Relaxed structures from a DFT study of Hf on Zr's site next to Si on Zr's site in ZrO2 (P21/c)

They can include metastable forms, forms that only their symmetry keeps from distorting, and reference structures, such as a clean host or a free molecule. Many lattices were held, and may come from another functional. Learned potentials proposed many of the starting structures, and made any amorphous part.

A supercell with the defect (1 Hf, 96 O, 1 Si and 46 Zr atoms, charge -1, net moment 1 μB), relaxed in HSE06:
144
Lattice="-4.2917 -10.4497 -5.2508 4.2917 -10.4497 5.2508 -11.1685 5.2249 5.2802" pbc="T T T"
Zr -3.387 -10.229 -3.722
O -4.945 -9.096 -2.746
O -4.5 -11.789 -2.472
O -4.48 -6.55 -2.512
O -2.615 -14.774 -1.829
O -2.624 -9.565 -1.824
O -7.756 -9.537 -1.825
O -2.635 -4.341 -1.819
Zr -6.061 -10.671 -1.503
Zr -6.062 -5.438 -1.517
Zr -3.823 -13.288 -1.082
Zr -8.968 -8.057 -1.085
Zr -3.802 -8.05 -1.094
O -2.103 -17.402 -0.792
O -7.263 -12.161 -0.77
O -2.103 -12.175 -0.789
O -2.094 -6.959 -0.805
O -12.399 -6.932 -0.764
O -7.265 -6.918 -0.764
O -0.217 -19.64 -0.129
O -5.384 -14.413 -0.1
O -0.216 -14.412 -0.142
O -10.521 -9.176 -0.108
O -5.376 -9.179 -0.117
O -0.231 -9.18 -0.116
O -10.534 -3.967 -0.094
O -5.378 -3.955 -0.115
O -0.256 -3.94 -0.073
O -4.918 -6.492 0.107
O -4.935 -11.725 0.15
O -10.068 -6.5 0.151
O -3.041 -13.969 0.799
O -8.194 -8.749 0.803
O -3.05 -8.731 0.795
O -13.362 -3.508 0.829
O -8.182 -3.548 0.804
O -3.061 -3.492 0.802
Zr -1.334 -18.071 1.1
Zr -6.515 -12.851 1.126
Zr -1.343 -12.833 1.108
Zr -11.664 -7.617 1.092
Zr -6.484 -7.619 1.11
Zr -1.344 -7.599 1.088
Zr -11.639 -2.396 1.134
Zr -6.502 -2.377 1.121
Zr -1.34 -2.396 1.122
Zr -4.248 -15.458 1.541
Zr 0.905 -15.473 1.549
Zr -9.392 -10.233 1.538
Zr -4.253 -10.217 1.546
Hf 0.866 -10.201 1.526
Zr -4.242 -5.003 1.526
Zr 0.903 -4.995 1.529
Zr -4.239 0.218 1.535
Zr -9.388 -5.016 1.556
O -2.532 -16.584 1.845
O -2.541 -11.354 1.84
O -2.524 -6.101 1.823
O -7.696 -11.347 1.854
O -7.718 -6.184 1.919
O -12.85 -6.129 1.865
O -7.703 -0.908 1.854
O -2.536 -0.896 1.856
O -5.803 -14.328 2.523
O -0.661 -14.323 2.5
O -10.983 -9.12 2.509
O -5.82 -9.103 2.5
O -0.66 -9.107 2.49
O -10.966 -3.919 2.529
O -5.817 -3.896 2.524
O -0.656 -3.876 2.532
O -5.784 1.345 2.507
O -0.202 -11.776 2.745
O -5.347 -6.573 2.699
O -5.35 -17.013 2.767
O -10.511 -11.792 2.774
O -5.36 -11.792 2.777
O -10.525 -6.588 2.77
O -0.205 -6.572 2.753
O -10.522 -1.397 2.77
O -5.354 -1.349 2.762
O -3.472 -14.773 3.424
O -8.598 -14.737 3.432
O 1.679 -9.567 3.374
O -3.472 -9.545 3.414
O -8.622 -4.33 3.442
O -3.48 -4.328 3.422
O -8.546 0.968 3.409
O -8.644 -9.526 3.459
Zr -6.933 -15.893 3.741
Zr -12.088 -10.691 3.747
Zr -1.793 -10.664 3.736
Zr -1.774 -5.458 3.742
Zr -6.86 -5.428 3.745
Zr -12.036 -0.18 3.748
Zr -6.934 -0.215 3.73
Zr -6.905 -10.674 3.766
Zr -12.086 -5.445 3.753
Zr -9.911 -8.08 4.112
Zr 0.484 -8.077 4.142
Zr -9.858 2.396 4.14
Zr -9.811 -13.294 4.164
Zr -4.688 -13.287 4.178
Zr 0.483 -13.273 4.157
Zr -4.72 -8.044 4.205
Zr -9.822 -2.846 4.172
Zr -4.675 -2.84 4.182
O -8.126 -12.154 4.497
O -2.972 -12.166 4.479
O 2.189 -12.161 4.462
O -2.929 -6.961 4.455
O -8.136 -1.699 4.49
O -8.172 -6.904 4.596
O -6.137 -9.291 5.089
O -1.073 -9.186 5.125
O -6.282 -3.908 5.145
O -5.659 -6.378 5.246
O -5.786 -11.774 5.413
O -10.948 -11.718 5.409
O -0.64 -11.72 5.386
O -10.952 -6.476 5.401
O -0.612 -6.498 5.387
O -10.937 -1.254 5.402
O -5.789 -1.261 5.399
O -10.962 3.949 5.451
O 1.26 -8.754 6.029
O -9.064 1.7 6.047
O -3.885 -8.726 6.056
O -9.142 -8.601 6.109
O -9.075 -3.526 6.071
O -3.924 -3.52 6.056
Si -7.955 -7.43 6.188
Zr -2.198 -7.614 6.36
Zr -7.354 -2.396 6.374
Zr -5.146 -10.176 6.798
Zr -5.154 -5.072 6.785
O -8.541 -11.306 7.087
O -8.574 -6.168 7.077
O -3.384 -6.117 7.095
O -8.562 -0.905 7.119
O -6.686 -3.875 7.772
O -6.604 -9.22 7.923
O -6.117 -6.437 8.169
Zr -7.739 -5.466 9.014
